Calculated properties

the wet-chemical oxidation of the Si-H bond of SiH$_{3}$-H by H$_{2}$O$_{2}$ with added HCl in aqueous solution (3 extra explicit H2O, preassociated etchant at 1 mol/L, concerted oxidation) was studied in PBE0-D3(BJ)/SMD//B3LYP-D4 (remark: this method missed its lab check; another saddle is lower in this method), where its Gibbs energy barrier at 25 °C (largest rise from the reactants or any minimum reached first) equals 134.9 kJ/mol and its log10 of the Eyring rate per bond in s⁻¹ (25 °C, 1 mol/L of preassociated etchant) equals -10.8.

Within ωB97M-V/SMD//B3LYP-D4, the reaction of the OH⁻ anion with Si(OH)$_{3}$–OSi(OSiH$_{3}$)$_{3}$ (model compound for SiO$_{2}$) that cleaves the Si–O linkage in water (plus 3 explicit H2O, etchant conc. 1 M, proceeding associatively) (remark: this method missed its lab check) is found to have a Gibbs energy barrier at 25 °C (largest rise from the reactants or any minimum reached first) of 52.2 kJ/mol, a log10 of the Eyring rate per bond in s⁻¹ (25 °C, 1 mol/L of etchant) of 3.7 and a log10 of the second-order Eyring rate constant per bond in L mol⁻¹ s⁻¹ (25 °C, dilute limit) of 6.6.

Within PBE0-D3(BJ)/SMD//B3LYP-D4, the reaction of the HF$_{2}$⁻ anion with Zr(OH)$_{3}$–OZr(OH)$_{3}$ (model compound for ZrO$_{2}$) that cleaves the Zr–O linkage in water (no added explicit waters, c(etchant) = 1 mol dm⁻³, path starting with coordination of the new group to the metal) (remark: this method missed its lab check; the metal has fewer neighbors than in many solids, so may react far more easily than its film; the metal may hold too few waters; with so few waters the barrier may be far off; ωB97M-V's barriers on metals are below measured ones; forms with a further bridge, which can be much lower, were left out) is found to have a Gibbs energy barrier at 25 °C (largest rise from the reactants or any minimum reached first) of 64.7 kJ/mol and a log10 of the Eyring rate per bond in s⁻¹ (25 °C, 1 mol/L of etchant) of 1.5.

Within ωB97M-V/SMD//B3LYP-D4, the aqueous cleavage of the Si-O bond of Si((CH2)3NH2)(OH)2-OSiH3 (a cluster model of a low-k film or a silane's monolayer) by acid hydrolysis with H3O⁺ (3 further explicit waters, etchant at 1 mol/L, an alternative to the lowest path found, associative path) (remark: this method missed its lab check) is found to have a Gibbs energy barrier at 25 °C (largest rise from the reactants or any minimum reached first) of 90.9 kJ/mol.

Within PBE0-D3(BJ)/SMD//B3LYP-D4, nucleophilic cleavage of the Si–O bond of SiF$_{3}$–OZr(OH)$_{3}$, a molecular model of zirconium silicate, by the F⁻ ion in water (plus 3 explicit H2O, etchant conc. 1 M, proceeding associatively) (remark: this method missed its lab check; the metal has fewer neighbors than in many solids, so may react far more easily than its film; the metal may hold too few waters; forms with a further bridge, which can be much lower, were left out) is found to have a Gibbs energy barrier at 25 °C (largest rise from the reactants or any minimum reached first) of 38.8 kJ/mol and a log10 of the Eyring rate per bond in s⁻¹ (25 °C, 1 mol/L of etchant) of 6.0.

Within ωB97M-V/C-PCM//B3LYP-D4, scission of the hafnium–oxygen bond of Hf(OH)$_{3}$-OTi(OH)$_{3}$, a cluster model of doped or mixed HfO$_{2}$, by HCl in water (with 3 extra waters treated explicitly, 1 mol L⁻¹ preassembled etchant, metal first coordinates the incoming group) (remark: this method missed its lab check; the metal has fewer neighbors than in many solids, so may react far more easily than its film; the metal may hold too few waters; ωB97M-V's barriers on metals are below measured ones; forms with a further bridge, which can be much lower, were left out) is found to have a Gibbs energy barrier at 25 °C (largest rise from the reactants or any minimum reached first) of 65.3 kJ/mol and a log10 of the Eyring rate per bond in s⁻¹ (25 °C, 1 mol/L of preassociated etchant) of 1.3.

Ga–As bond cleavage in GaCl$_{2}$(H$_{2}$O)-AsH$_{2}$ (a cluster model of GaAs) by HBr in aqueous solution (with 3 extra waters treated explicitly, 1 mol L⁻¹ preassembled etchant, metal first coordinates the incoming group) was studied in LC-ωPBE-D3(BJ)/SMD//B3LYP-D4 (remark: this method missed its lab check; the metal has fewer neighbors than in many solids, so may react far more easily than its film; the metal may hold too few waters; ωB97M-V's barriers on metals are below measured ones), where its Gibbs energy barrier at 25 °C (largest rise from the reactants or any minimum reached first) equals 38.4 kJ/mol and its log10 of the Eyring rate per bond in s⁻¹ (25 °C, 1 mol/L of preassociated etchant) equals 6.1.

the aqueous cleavage of the Ge-N bond of GeF3-NH2 (a cluster model of the oxidised surface of a nitride of Ge) by HF (3 further explicit waters, etchant at 1 mol/L, associative path) was studied in DLPNO-CCSD(T)/CBS//B3LYP-D4 plus ωB97M-V/SMD solvation (remark: this method missed its lab check), where its Gibbs energy barrier at 25 °C (largest rise from the reactants or any minimum reached first) equals 93.4 kJ/mol and its log10 of the Eyring rate per bond in s⁻¹ (25 °C, 1 mol/L of etchant) equals -3.6.